transition-state theory on HSE06-D3(BJ)//r2SCAN+rVV10 run on amorphous SiO2 with 4.1 OH per nm², reaction O-[C6H15Si]* + Ru(EtCp)2 → O-Ru(EtCp)* + [C6H15Si]EtCp (Ru(EtCp)2 = bis(ethylcyclopentadienyl)ruthenium) at a full inhibitor layer of butyl(dimethylamino)dimethylsilane (bound by SiMe2(nBu)(NMe2) + H* → SiC6H15* + C2H7N; 2.1 per nm²), less one molecule per cell,, 1.45 nm² cell, gas at 10 Pa (remark: not checked against measurements; a higher saddle may lie on the way; from a constrained structure, not a true saddle; one patch of a glass that a learned potential made; the slab has a lower form; with estimated vibrations) finished: log10 of the rate constant of the reaction from the adsorbed state in s⁻¹ (250 °C) = -29.7
r2SCAN run on amorphous Ga-Zn oxide (Ga:Zn = 1:2), Ga atom (bonded to 4 O; 3.76 Å from the defect) at an O vacancy (charge +2; the missing O was bonded to 1 Ga and 2 Zn; nearest metals Zn at 2.1 Å, Ga at 2.5 Å, Zn at 2.5 Å, Ga at 2.6 Å and Ga at 3.7 Å) (remark: such values missed their lab check; a learned potential made the glass) finished: quadrupole coupling C_Q of ⁷¹Ga = 8.8 MHz, field-gradient asymmetry η = 0.78
transition-state theory on HSE06-D3(BJ)//r2SCAN+rVV10 run on amorphous HfO2 with 6.7 OH/nm², reaction Ru(chd)(CO)3 → Ru(chd)(CO)2* + CO (Ru(chd)(CO)3 = tricarbonyl(1,3-cyclohexadiene)ruthenium), 1.19 nm² surface unit cell, gas-phase pressure of 10 Pa (remark: r2SCAN+rVV10 missed its lab check on sticking probabilities; one patch of a glass that a learned potential made) finished: log10 of the net rate per site in s⁻¹, ignoring competing reactions (150 °C) = -6.8, log10 of the net rate per site in s⁻¹, ignoring competing reactions (250 °C) = -5.5, log10 of the net rate per site in s⁻¹, ignoring competing reactions (350 °C) = -4.8, log10 of the net rate per site in s⁻¹, ignoring competing reactions (450 °C) = -4.3
r2SCAN run on monoclinic ZrO2 in P21/c, Ru on Zr's site, in its lowest form at each charge (remark: the supercell may bias an open shell's anisotropy; not checked against measurements) finished: lowest principal value of the elastic dipole (positive if it expands the crystal) (charge -1, Fermi level at the valence band top) = -6.4 eV, middle principal value of the elastic dipole (positive if it expands the crystal) (charge -1, Fermi level at the valence band top) = -0.6 eV, highest principal value of the elastic dipole (positive if it expands the crystal) (charge -1, Fermi level at the valence band top) = 3.2 eV
DD-RSH-CAM run on wurtzite cadmium sulphide, substitutional As on the Cd site finished: transition level above valence band (+3/+1) = 0.78 eV, transition level below conduction band (+3/+1) = 2.03 eV, transition level above valence band (+1/0) = 2.31 eV, transition level below conduction band (+1/0) = 0.50 eV
LAK run on Pd5As in C2/m, r2SCAN structure, axes a < b < c finished: product ρλ of resistivity and mean free path (constant mean free path, from the conductivity's mean over directions) = 15.6 ×10⁻¹⁶ Ω m²
optB88-vdW//r2SCAN+rVV10 run on wurtzite CoO(0001) with 5.7 bridging OH per nm² (a model of cobalt's native oxide), carrying the product of MoCl5 → MoCl4* + Cl*, H2 adsorbed, 1.40 nm² periodic slab model (remark: not checked against measurements; the precursor's own reaction is doubtful; this method nearly closes the oxide's gap) finished: molecular adsorption energy (negative if bound) = 0.00 eV
r2SCAN run on amorphous InGaZnO4 with a low mass density of 5.53 g cm⁻³, O atom (bonded to 2 Ga and 1 Zn; 2.37 Å from the defect) at an O vacancy holding two H (charge +2; as one H on metal and a hydroxyl; the missing O was bonded to 1 In and 2 Ga; nearest metals Ga at 1.7 Å, In at 2.2 Å, Ga at 2.5 Å, Zn at 3.0 Å and Ga at 3.5 Å) (remark: such values missed their lab check; a learned potential made the glass) finished: quadrupole coupling C_Q of ¹⁷O = 4.77 MHz, field-gradient asymmetry η = 0.81
HSE06 run on a-HfO2 on a-Al2O3, Hf atom (bonded to 7 O at 2.05 to 2.37 Å; 2.9 Å from the defect's centre; 3.1 Å into the amorphous HfO2 from the interface) at an O vacancy (charge +1; spin moment 1 μB; 1.7 Å into the amorphous HfO2 from the interface) in a stack (remark: one small model of the interface; includes a wider rearrangement of the stack; the carrier is trapped on other atoms nearby) finished: intrinsic-atomic-orbital (IAO) charge of Hf (ground state) = 1.60 e
ωB97M-V//PBE0-D3(BJ) run on gas-phase reaction Rh(acac)(C2H4)2 → Rh(C2H4)2 + acac, acac: acetylacetonato (remark: not checked against measurements; unsure, as CCSD(T) disagrees) finished: bond dissociation enthalpy at 298 K = 351.1 kJ/mol, Gibbs energy of reaction at 298 K and 1 bar = 284 kJ/mol, Gibbs energy of reaction at 500 K and 1 bar = 238 kJ/mol, Gibbs energy of reaction at 700 K and 1 bar = 192 kJ/mol
rev-vdW-DF2 run on reaction cyclo[CH(CH(CH3)2)CH2CH2CH(CH3)CH2CH2]* → cyclo[C(CH(CH3)2)CH2CH2CH(CH3)CH2CH2]* + H* on Ru(0001) finished: C-H distance in the transition state (breaking bond) = 1.65 Å, magnitude of the transition state's imaginary frequency (rigid slab) = 928 cm-1, net Bader charge on the adsorbate in the transition state = -0.07 e, zero-point correction to the forward barrier = -0.18 eV
HSE06 run on SiO2-covered 4H-SiC(11-20), Si atom (bonded to 4 C at 1.83 to 1.89 Å; 2.7 Å from the defect's centre; 5.0 Å into the 4H-SiC from the interface) at interstitial C (charge +2; 7.3 Å into the 4H-SiC from the interface) in a stack (remark: one small model of the interface) finished: intrinsic-atomic-orbital (IAO) charge of Si (ground state) = 1.10 e
PBEsol run on polar Pca2₁ phase of Hf0.5Zr0.5O2 with 6.25 cat.% Mg and compensating vacancies on 3.12% of O sites, 0 GPa, Hf15Zr15Mg2O62 quasirandom supercell, single configuration (remark: not checked against measurements) finished: Hill bulk modulus = 203 GPa, Hill shear modulus = 94 GPa
HISS run on an interstitial O2 molecule in amorphous In-Ga oxide (In:Ga = 2:1), at a site beside a void where it rests at charge 0 as a triplet O2 molecule, with O bonded to Ga at 2.33 Å, and O bonded to In at 2.41 Å (remark: a learned potential made the glass; not checked against measurements, and a related check on crystals missed; one site in one model; includes a lasting rearrangement of the glass) finished: effective correlation energy U = 1.33 eV
HSE06-D3(BJ)//r2SCAN+rVV10 run on LiF(100), reaction Li* + F* + Si(CH3)3(OCH3)(g) → Li(OCH3)* + SiF(CH3)3(g) at a top Li atom (originally bonded to 5 F), 1.18 nm² cell (remark: not checked against measurements) finished: reaction energy of the ligand's uptake = 0.38 eV
PBEsol ΔSCF on r2SCAN geometries run on β-gallium(III) oxide, complex formed by substitutional In on the Ga site and a Ga self-interstitial, charge +1, on the Ga site with 6 O at 1.94 to 2.07 Å, atom: O with 3 Ga at 1.86 to 2.04 Å and 1 In at 2.20 Å, 2.0 Å from the defect (remark: such values missed their lab check) finished: core-level O 1s binding-energy shift (relative to the same site in the perfect crystal) = 0.19 eV, core-level O 1s binding-energy shift (relative to the mean over O's sites in the perfect crystal) = 0.30 eV
PBEsol on r2SCAN+rVV10 geometries run on Sc_Ga–V_N complex at the 180° (21-30) domain wall in wurtzite GaN, kinked IDB*, kink spacing 2½ cells, migrating by kink motion, charge state +1, defect at fractional coordinates (0.333, 0.667, 0) and (-0.333, 0.333, 0) of the nonpolar parent cell, one defect per 87 Å² of wall (remark: not checked against measurements) finished: barrier for the same area of wall without the defect = 1.095 eV
LC-ωPBE-D3(BJ)/SMD//B3LYP-D4 run on the aqueous cleavage of the Si-O bond of Si(OSiH3)3-OH (a cluster model of SiO2) by H2O2 (keeping its O-O bond), 3 further explicit waters, etchant at 1 mol/L, associative path (remark: this method missed its lab check) finished: Gibbs energy of the reactant complex relative to the separated reactants (25 °C) = 24.9 kJ/mol, Gibbs energy of the first transition state relative to the separated reactants (Si-O forms and 3 H transfers, 25 °C) = 86.9 kJ/mol, Gibbs energy of the intermediate relative to the separated reactants (adduct, 25 °C) = 71.4 kJ/mol, Gibbs energy of the second transition state relative to the separated reactants (Si-O breaks, 25 °C) = 80.0 kJ/mol, Gibbs energy of the product complex relative to the separated reactants (25 °C) = 43.8 kJ/mol
PBE0-D3(BJ)//ωB97X-D3(BJ) run on gas-phase dissociative ionization e⁻ + InMe2(vinyl) → InMe2⁺ + C2H3 + 2 e⁻ (remark: not checked against measurements) finished: thermochemical threshold energy at 0 K = 8.75 eV
HSE06 run on gallium(III) phosphide (GaP), Si in an interstitial position, at the lowest point of the migration energy curve (remark: a rival form or path lies close; not checked against measurements) finished: relaxation volume (charge 0) = 24.0 Å³
LAK on r2SCAN geometries run on amorphous In-Ga oxide (In:Ga = 3:1), O atom (bonded to 2 In and 1 Ga; 3.54 Å from the defect) at an O vacancy (charge +2; the missing O was bonded to 4 In; nearest metals In at 2.0 Å, In at 2.2 Å, In at 2.3 Å, In at 3.0 Å and Ga at 3.2 Å) (remark: such values missed their lab check; a learned potential made the glass) finished: quadrupole coupling C_Q of ¹⁷O = 4.52 MHz
r2SCAN with HSE06 band edges + a polaron self-interaction correction run on rhombohedral BaTiO3 in R3m, Ge on Ti's site (remark: a charge may not be stable; the host's gap is unsure; the carriers probably lie mostly on the host's atoms) finished: transition level above valence band (+1/0) = 0.60 eV, transition level below conduction band (+1/0) = 3.36 eV
PBEsol run on Ru6/Ti(0001), unreacted with the surface (remark: the same calculation in r2SCAN+rVV10 missed its lab check; the program warned about an electronic state; the slab's magnetism may be an artefact) finished: energy of the heaped or upright form less the flat-lying form = 8.86 eV
harmonic free energies on RPBE//rev-vdW-DF2 run on adsorbed layer of I atoms on Co/Si-terminated CoSi2(110), periodic surface cell of 1.21 square nanometres (remark: not checked against measurements; rough, and ignores reactions) finished: equilibrium coverage (200 °C, under 10 Pa of I2) = 4.9 per nm², equilibrium coverage (300 °C, under 10 Pa of I2) = 4.9 per nm², equilibrium coverage (400 °C, under 10 Pa of I2) = 4.1 per nm²
r2SCAN+rVV10 run on bare Mo(110), bis(tert-butylimido)bis(dimethylamido)molybdenum adsorbed on a full inhibitor layer of bis(dimethylamino)dimethylsilane (bound by SiMe2(NMe2)2 → SiC6H17N2* + ½ H2; 2.0 per nm²), 1.54 nm² cell finished: shortest distance from the molecule's H to an inhibitor's H = 2.26 Å, height of the precursor's Mo above the undisturbed layer's top heavy atom = 3.0 Å, net Bader charge of the adsorbed molecule = -0.01 e
B2GP-PLYP-D3(BJ)//ωB97X-D3(BJ) run on gas-phase electron-impact dissociative ionization Rh(CO) + e⁻ → CO⁺ + Rh + 2e⁻ (remark: not checked against measurements; a ground state's spin is unsure; an atom's spin-orbit lowering may be too small) finished: thermochemical threshold energy at 0 K = 16.37 eV
harmonic transition-state theory on RPBE//rev-vdW-DF2 run on CH2NH* decomposition to CH2* and NH* over the Si-terminated (210) facet of TiSi (lattice parameters ordered b < c < a) finished: log10 of the forward rate constant in s⁻¹ (200 °C) = 3.6, log10 of the forward rate constant in s⁻¹ (300 °C) = 5.4, log10 of the forward rate constant in s⁻¹ (400 °C) = 6.7, log10 of the backward rate constant in s⁻¹ (300 °C, per site at unit coverages) = -4.1, log10 of the reaction probability per collision from the gas (300 °C) = -6.2
r2SCAN+rVV10 run on HF/GaN(10-10) (3.0 molecules nm⁻² adsorbed on the clean surface), in-plane supercell area: 0.99 nm2 (remark: from a provisional projection) finished: mean F-Ga ICOHP (added F bonded to 1 Ga) = -7.00 eV, mean F-Ga bond order ICOBI (added F bonded to 1 Ga) = 0.65
HSE06 run on interstitial H near the interface of amorphous SiO2 on amorphous InGaZnO4, 1.9 Å into the amorphous InGaZnO4 from interface 2, bonded to 1 O at charge +1, bonded to 1 O at charge -1 (remark: one site in one model; one charge is only metastable; the glass itself may hold the carrier; the H stays a proton, with its electrons on the stack's own atoms; this method missed its lab check; includes rebonding) finished: mass-weighted displacement ΔQ between the charge states (+1/-1) = 16.8 amu^½ Å
HSE06 + Boltzmann transport with a constant relaxation time run on BaNiSn3 in I4mm, r²SCAN geometry (remark: the same calculation in r2SCAN missed its lab check on Hall coefficients for a constant mean free path) finished: ordinary weak-field Hall coefficient at 295 K (negative if electron-like) (field along a) = 3.52 ×10⁻¹⁰ m³/C, ordinary weak-field Hall coefficient at 295 K (negative if electron-like) (field along c) = 4.34 ×10⁻¹⁰ m³/C, ordinary weak-field Hall coefficient at 295 K (negative if electron-like) (averaged over directions) = 3.79 ×10⁻¹⁰ m³/C
r2SCAN run on Zr3As2 in Pnma, r2SCAN-relaxed structure, b < c < a finished: ballistic conductance per area (across the (111) plane) = 0.218 ×10¹⁵ S/m²
PBEsol run on zinc(II) oxide (ZnO), Cu in an interstitial position, defect charge of +1 finished: distance from Cu to Zn (the 2nd nearest Zn) = 2.40 Å, stretching force constant between Cu and Zn (the 2nd nearest Zn) = 4.3 eV/Å²